Calculated properties

rhombohedral CoLiC2O6 [R-3]
functional: WC
computed energy gap: 1.4 eV

tetragonal BiTi2Sc2Sb [I4mm]
functional: SG4
computed energy gap: 0.0 eV